Calculated properties

r2SCAN ΔSCF on r2SCAN+rVV10 geometries run on H:Si0.5Ge0.5(100)-(2×1) with both atoms of every dimer singly H-terminated, C atom (in C9H21O3Ti; bonded to 3 H and C; one of 6 alike) of the adsorbed product of the step Si-H* + Ti(OiPr)4 → Si-Ti(OiPr)3* + iPrOH, θ = 0.82 nm⁻² (remark: not checked against measurements; one random arrangement of the alloy; the product may have lower forms) finished: core-level C 1s binding-energy shift (relative to C bonded to 3 H and C in gaseous Ti(OiPr)4) = -0.30 eV, initial-state part of the C 1s shift (relative to C bonded to 3 H and C in gaseous Ti(OiPr)4) = 0.77 eV, final-state (screening) part of the C 1s shift (relative to C bonded to 3 H and C in gaseous Ti(OiPr)4) = -1.07 eV
optB86b-vdW run on stack of MoSe2, MoSe2 and WSe2 (bottom to top) in AbA BcB CbC stacking, stacking sequence read from the bottom up, capital letters denote anions, lattice-matched by strain (remark: not checked against measurements; sensitive to the choice of valence shells) finished: interlayer binding energy (per interface) = 25.18 meV/Å²
RPBE ΔSCF on r2SCAN+rVV10 geometries run on Mo(110)-(2×1) with 0.5 ML of O in threefold hollow sites, surface Mo atom (bonded to O and 10 Mo, and to Cl of the adsorbate; 1.1 Å below the adsorbate-free surface's top heavy atom; one of 4 alike) beside reacted WCl5 (split into Cl4W (on Mo and O) and Cl (on Mo)), θ = 0.89 nm⁻² (remark: its lab check passed, but had no case like this; other products may be lower) finished: core-level Mo 3d5/2 binding energy (from the Fermi level, calibrated to one measured line) = 228.04 eV, core-level Mo 3d5/2 binding-energy shift (relative to the substrate's own line) = 0.15 eV
HSE06//r2SCAN+rVV10 run on Ge(110) with top-site H termination (one H per top Ge atom) and 4.4 Br per nm² substituted for H, 1.36 nm^2 surface supercell (remark: r2SCAN+rVV10 missed its lab check on level shifts) finished: shift of the vacuum level from the unmodified surface (against the potential deep in the slab) = 1.08 eV
rev-vdW-DF2 run on SiF2(CH3)2* → SiF2CH3* + CH3* on Pt(111) (remark: not checked against measurements) finished: reaction energy (each species adsorbed separately) = -0.92 eV
RPBE on r2SCAN geometries run on rearranged form of amorphous SiO2 with OH, then modified (added HCl: 0.7 per nm²), recoil ejection of HCl from the surface, kick along the outward normal to the group HCl as a whole, which has no covalent bonds to the surface and whose Cl lies 0.22 Å below the highest atom, 1.45 nm² cell at 0 K (remark: not checked against measurements; a learned potential made the glass) finished: frozen-atom removal energy (to take neutral HCl far away with every atom frozen) = 0.29 eV
ωB97M-V/SMD//B3LYP-D4 run on Ge-H bond cleavage of cluster GeH2(SiH3)-H (SiGe model) by HF(aq) with H3O⁺(aq), with 3 extra waters treated explicitly, 1 mol L⁻¹ preassembled etchant, direct pathway involving no adduct (remark: this method missed its lab check) finished: electronic energy of the reactant complex relative to the separated reactants = -18.6 kJ/mol, electronic energy of the transition state relative to the separated reactants (Ge-F forms, Ge-H breaks and 3 H transfers) = 88.4 kJ/mol, electronic energy of the product complex relative to the separated reactants = -22.5 kJ/mol
hybrid DFT (HSE06) run on diamond cubic Si, substitutional W (WSi), charge -1, spin 1/2, about D2d symmetry, nucleus: Si with 4 Si at 2.35 to 2.36 Å, 5.95 Å from the atom with the most spin, mean of 4 alike finished: net spin on the atom (in its Voronoi cell) = 0.004 electrons, net p spin on the atom (in its PAW sphere) = 0.001 electrons
r2SCAN+rVV10 on rescaled rev-vdW-DF2 geometries run on outward diffusion of O at the Al-terminated RuAl(100) surface, the most weakly bound atom of an adsorbed layer of 5.6 O atoms/nm² (4 per cell), with the others left on the surface, from its most stable site up to 2.15 Å deep to that on the surface (remark: not checked against measurements; metastable, as a structure with another adatom moved lies lower; the saddle leads to a state with another adatom moved; not the effective barrier, as the route passes a lower minimum that would trap the atom) finished: energy of the saddle point relative to the starting site (without zero-point energy) = 0.27 eV
hybrid DFT (HSE06) run on beta-Ga2O3, Fe incorporated on the Ga sublattice adjacent to Si incorporated on the Ga sublattice (FeGa–SiGa), most stable configuration of each charge state (remark: not checked against measurements) finished: relaxation volume (charge +1, Fermi level at the valence band top) = -2.8 Å³, relaxation volume (charge +1, Fermi level at the conduction band bottom) = 4.7 Å³
HSE06 on r2SCAN geometries run on amorphous In-Ga-Zn-O (In:Ga:Zn = 1:4:1), O atom (bonded to 1 In, 2 Ga and 1 Zn at 1.83 to 2.11 Å), quenched structure 7, no defects (remark: such values missed their lab check; a learned potential made the glass) finished: quadrupole coupling C_Q of ¹⁷O = -2.80 MHz
hybrid DFT (HSE06) run on BN [F-43m], vacancy of B next to interstitial H, charge +1, spin 3/2, about C3v symmetry, nucleus: N with 4 B at 1.56 to 1.57 Å, 2.41 Å from the atom with the most spin, mean of 6 alike (remark: a state with opposed spins is lower; not HSE06's ground state) finished: isotropic ¹⁴N hyperfine coupling a = 2.46 MHz, axial ¹⁴N hyperfine coupling b (A∥ = a + 2b) = 1.17 MHz, quadrupole coupling eQVzz/h of ¹⁴N = 0.45 MHz, field-gradient asymmetry η = 0.05, net spin on the atom (in its Voronoi cell) = 0.054 electrons, net s spin on the atom (in its PAW sphere) = 0.003 electrons
DFT (r2SCAN) run on amorphous In-Ga-Zn-O (In:Ga:Zn = 2:1:3), O atom (bonded to 1 In, 1 Ga and 2 Zn; 3.78 Å from the defect) at two interstitial H from a split H2 (charge 0; as one H on metal and a hydroxyl; the metals nearest to either H are Zn at 1.7 Å, Zn at 1.8 Å, Zn at 2.2 Å, In at 2.6 Å and In at 2.8 Å) (remark: such values missed their lab check; a learned potential made the glass) finished: quadrupole coupling C_Q of ¹⁷O = -3.09 MHz, field-gradient asymmetry η = 0.52
hybrid DFT (HSE06) run on an O vacancy with added H near the interface of amorphous HfO2 on amorphous Al2O3, 0.9 Å into the amorphous Al2O3 from interface 1 (remark: one site in one model; a metastable level; the passivant doesn't stay bonded at the defect; includes a wider rearrangement of the stack; its depth differs with its charge; this method missed its lab check) finished: transition level above valence band of amorphous HfO2 (+2/+1) = 1.04 eV
DFT (r2SCAN) run on a-InGaZnO4 obtained at a quenching rate of 270 K ps⁻¹, 13 non-hydroxyl O atoms (those within 4 Å of the defect) at two interstitial H from a split H2 (charge 0; as one H on metal and a hydroxyl; the metals nearest to either H are Zn at 1.7 Å, In at 2.1 Å, Zn at 2.5 Å, Zn at 2.5 Å and In at 2.7 Å) (remark: not checked against measurements; a learned potential made the glass) finished: mean initial-state O 1s binding-energy shift (relative to the same atoms without the defect) = 0.05 eV
r2SCAN on HSE06 geometries run on m-HfO2, interstitial Ir atom (Ir_i), charge +2, spin 1/2, about Ci symmetry, nucleus: Ir with 4 O at 2.01 to 2.03 Å and 2 Hf at 2.58 Å, part of the defect and with the most spin finished: net spin on the atom (in its Voronoi cell) = 0.748 electrons